{"formula": "NH2/NH-terminated amorphous Si3N4 (4.3 NH2/nm², 4.3 NH/nm²)", "case": "Mo(CO)6 adsorbed on a full inhibitor layer of benzenethiol (bound by PhSH + NH2* → C6H5S* + NH3; 3.4 per nm²), less one molecule per cell,, 1.16 nm² of surface per supercell", "xc": "transition-state theory on HSE06-D3(BJ)//r2SCAN+rVV10", "remark": "not checked against measurements; one patch of a glass that a learned potential made; the slab has a lower form; with estimated vibrations", "Arrhenius activation energy of molecular desorption (250 °C) [eV]": 0.45, "log10 of the rate constant of molecular desorption in s⁻¹ (150 °C)": 11.1, "log10 of the rate constant of molecular desorption in s⁻¹ (250 °C)": 12.1, "log10 of the rate constant of molecular desorption in s⁻¹ (350 °C)": 12.8}
{"formula": "TiN(100) (clean surface)", "case": "bis(cyclopentadienyl)dihydridomolybdenum adsorbed, 1.16 nm² of surface per supercell", "xc": "transition-state theory on r2SCAN+rVV10", "remark": "not checked against measurements; crowded by its periodic images; the adsorbed molecule has a nearly broken bond", "Arrhenius activation energy of molecular desorption (250 °C) [eV]": 2.17, "log10 of the prefactor of molecular desorption in s⁻¹ (250 °C)": 18.0, "log10 of the rate constant of molecular desorption in s⁻¹ (150 °C)": -7.9, "log10 of the rate constant of molecular desorption in s⁻¹ (250 °C)": -2.9, "log10 of the rate constant of molecular desorption in s⁻¹ (350 °C)": 0.4, "log10 of the rate constant of molecular desorption in s⁻¹ (450 °C)": 2.8}